formula	space group	case	functional	remark	result
orthorhombic GaNiLa2Si2 (100) surface	Imm2, orthorhombic	6.2 Å thin film	AM05	doubtful: it includes the strain energy of another functional's geometry	E_surf 1.45 J/m^2
orthorhombic In2AgSr	Cmcm, orthorhombic	neutral In antisite on the Ag site, 32-atom supercell	DFT-LDA	-	DOS within ~0.4 eV of EF 0.390 states/eV per atom
GdPt2Ge2	P4/nmm	neutral Pt-on-Ge antisite (5-fold site), 30-atom cell, from the pure elements	PET-OMat-S (machine-learned potential)	-	energy of formation 1.06 eV
tetragonal GaCd2CuTe4	I-42m, tetragonal	Zn on the Cd site, site fraction 1/8	r2SCAN+SOC	doubtful: it includes the strain energy of another functional's geometry	substitution energy -0.02 eV
rhombohedral PbTl2CaBr6	R3, rhombohedral	-	DFT-LDA	doubtful	direction-averaged hole mass mh (harmonic mean) 1.496 m₀
monoclinic CuNi3	C2/m, monoclinic	Cd on the Cu site, site fraction 1/9	MACE-MPA-0 (machine-learned potential)	-	substitution energy 0.69 eV
FeNiPt5	Imm2	-	DFT (PBEsol)	-	volume per atom 14.0 Å^3/atom
rhombohedral SrLi2Na2P2 (11-20) surface	R-3m, rhombohedral	6.6 Å thin film	HSE06 hybrid DFT	-	mean distance to the closest neighbouring atom 2.651 angstrom; slab thickness between the outermost nuclei 5.404 angstrom; minimum distance between any two atoms 2.370 angstrom
cubic Cu16FeBe15	Fm-3m, cubic	-	HISS	doubtful: the run may have ended in a false, metastable or unconverged electronic or spin state	DOS within ~0.4 eV of EF 0.224 states/eV per atom; electron spin polarization in an energy window around EF -7.70 %; largest atomic spin magnetic moment 3.192 Bohr magnetons
tetragonal PdSrSb (100) surface	I4_1md, tetragonal	9.0 Å thin film	r2SCAN+SOC	-	DOS within ~0.2 eV of EF 0.596 states/eV per atom
CaAgGa4	C2/m	(001) surface, 15.5 Å film	r2SCAN meta-GGA	-	DOS within ~0.2 eV of EF 0.394 states/eV per atom
LaAuZn2Ge	I4mm	Pt substituting for Au, 1 in 5	r2SCAN meta-GGA	-	substitution energy -0.73 eV
Ta3Nb5P8	Amm2	neutral P vacancy (site 3 of 6), 32-atom cell, from the pure elements	r2SCAN+D3(BJ)-ATM	-	energy of formation 4.46 eV
trigonal Sn5Ge3Si4	P3m1, trigonal	neutral Sn-site vacancy (site 5 of 5), 36-atom supercell, referenced to the pure elements	DFT (PBEsol)	doubtful: a label or description may not fit the structure that was computed	energy of formation -0.22 eV
Cd6S4TeSe	C2	-	DFT (PBEsol)	-	calculated Eg 0.00 eV
tetragonal TiZn2O4	P4_322, tetragonal	Ag on the Zn site (6-fold site), site fraction 1/8	HSE06 hybrid DFT	-	substitution energy 4.01 eV